Computed values

At the CAM-B3LYP level, CsLaPbF6 [P3] (P3 order with 60% unlike pairs) shows a theoretical VBM–CBM gap of 9.70 eV.
According to rev-vdW-DF2, BN [Fmm2] (+1.5% shear strain between [100] and [010]) has a theoretical VBM–CBM gap of 3.35 eV. Experimentally, unstrained BN (phase not stated) has a band gap of 6.4 eV (300 K, indirect).
According to hybrid DFT (HSE06), Ti3Mo4 [I4/mmm] (at 10 GPa) has a theoretical VBM–CBM gap of 0.00 eV.
According to HSE06+D3(BJ), Sn2S3Se [P-1] (-1.2% biaxial strain in the (001) plane) has a theoretical VBM–CBM gap of 1.51 eV.
According to B3PW91, B4BiAsSb2 [Amm2] (-0.8% biaxial strain in the (001) plane) has a theoretical VBM–CBM gap of 1.53 eV.
According to HSE03, TiSiC2 [P63mc] (-0.75% uniaxial strain along [11-20]) has a theoretical VBM–CBM gap of 1.71 eV.
At the hybrid DFT (HSE06) level, V4Co5Sb5 [I-4] shows a theoretical VBM–CBM gap of 1.34 eV.
At the hybrid DFT (HSE06) level, Sc2RuNi [P4/mmm] shows a theoretical VBM–CBM gap of 0.00 eV.